HSE06 hybrid DFT predicts that the (010) MnAlSi surface in Pnma, no. 62 (4.5 Å slab) (remark: doubtful) has a WF of 4.26 eV. vdW-DF-cx predicts that the (100) Ti4Fe surface in I4/m, no. 87 (3.5 Å slab) has a WF of 3.59 eV. r2SCAN meta-GGA predicts that the (110) surface of Y2RuNi in P4/mmm (11.9 Å film) has a WF of 3.49 eV. PBEsol+D3(BJ) predicts that the (001) ZrGe3 surface in Cmcm, no. 63 (9.6 Å slab) has a WF of 4.26 eV. optB88-vdW gives a 2D slab of PtTa2Se6 in C2/m, no. 12 (1 ML) (remark: doubtful) a WF of 5.22 eV. r2SCAN meta-GGA gives the (101) TaNb4Mn5 surface in P4/mmm, no. 123 (11.9 Å slab) a WF of 3.77 eV. PBEsol+SOC predicts that the (100) Co4Pt4Ni surface in I4/mmm, no. 139 (7.9 Å slab) has a WF of 4.95 eV. DFT (PBEsol) predicts that a (001) thin film of elemental rubidium (Rb) (~11 Å thick, outermost Rb replaced by Cs) has a WF of 2.02 eV. DFT (PBEsol) predicts that the (10-10) KCoCl3 surface in P6_3/mmc, no. 194 (5.9 Å slab) has a WF of 4.59 eV. DFT-LDA gives the (100) surface of Y2AuSi2 in P4/mbm (6.8 Å film) a WF of 3.09 eV. r2SCAN+SOC predicts that the (11-20) RuRh2Pd surface in R-3m, no. 166 (5.4 Å slab) has a WF of 4.73 eV. MS1 gives the (0001) surface of Ta2W3Mo2 in R-3m (12.9 Å film) a WF of 4.04 eV. r2SCAN meta-GGA gives the (110) TaRuCoZn surface in F-43m, no. 216 (12.7 Å slab) a WF of 4.66 eV. HSE06 hybrid DFT predicts that the (10-10) Hf2ZnC surface in P6_3/mmc, no. 194 (8.4 Å slab) has a WF of 3.68 eV. r2SCAN+SOC predicts that a sheet of MoReS3Se in Cm (3 layers) (remark: doubtful) has a WF of 4.28 eV. DFT-LDA gives the (001) AgCuAu2Sn2 surface in Immm, no. 71 (20.3 Å slab) a WF of 4.80 eV. TM predicts that the (10-10) Pd2AuZn6 surface in P-62m, no. 189 (6.4 Å slab) has a WF of 4.60 eV. r2SCAN meta-GGA gives the (100) Cr4Fe5 surface in I4/mmm, no. 139 (8.3 Å slab) (remark: doubtful) a WF of 3.89 eV. r2SCAN meta-GGA gives the (001) NbPtSi surface in Pnma, no. 62 (3.7 Å slab) a WF of 4.21 eV. r2SCAN meta-GGA gives the (11-20) surface of BaCaZn2Ge2 in P-3m1 (4.3 Å film) a WF of 2.89 eV. r2SCAN meta-GGA gives the (100) SrZnRhSn2 surface in P4/nmm, no. 129 (6.9 Å slab) a WF of 3.80 eV. DFT (PBEsol) gives the (001) IrAg2Zn8 surface in Immm, no. 71 (5.7 Å slab) a WF of 4.13 eV. DFT-LDA predicts that a 2D slab of VSb3Se8 in R-3m, no. 166 (1 ML) has a WF of 5.52 eV. HSEsol predicts that the (111) L12 YbTl3 surface (8.2 Å slab) has a WF of 3.63 eV.